Computed values

## SrPbTi2O6 [I-42m]
SevenNet-l3i5 (machine-learned potential) results
remark: without LO-TO splitting
top zone-centre optical mode: 780 cm^-1

## PdPtSi2 [Pmc2_1]
SevenNet-l3i5 (machine-learned potential) results
heat of formation: -0.61 eV/atom

## Al2TeSe [R3m]
PBE+D3(BJ) results
compression modulus: 28 GPa

## ScInTe3 [P3m1]
HSE06 hybrid DFT results
calculated minimum direct band gap: 1.120 eV

## KSrZrBiO6 [F-43m]
GGA-PBE results
lattice parameter a: 8.382 angstrom
density: 5.898 g/cm³
average nearest-neighbor distance ⟨dNN⟩: 2.262 angstrom

## PdNiGe [P4/nmm]
BLYP results
near-Fermi-level density of states (DOS, window half-width ≈ 0.2 eV): 0.168 states/eV per atom

## Li3In [Fm-3m], +1.5% uniaxial deformation along [110]
SevenNet-0 (machine-learned potential) results
E_strain: 0.140 meV per atom
σ (uniaxial, tension positive): 0.207 GPa

## MoVC2 [P-3m1]
SevenNet-0 (machine-learned potential) results
heat of formation: -0.28 eV/atom